compound & case & theory & remark & built-in potential at zero displacement field (top minus bottom electron barrier) [V] \\
\hline
a shorted capacitor of wurtzite Al0.67Sc0.33N (0001) between Ti-ended TiN(111) electrodes & 8 cation planes thick, ordered alloy with zigzag chains of the rarer cation, rock-salt TiN strained to fit the film, abrupt single-domain model, with Mo in place of the metal of the electrode's first plane at its top interface & PBEsol on r²SCAN+rVV10 geometries & not checked against measurements; the electrode is strained by up to 5.6%; an electrode reconstructed; such voltages were far off in lab checks, mostly with the wrong sign & 0.07 \\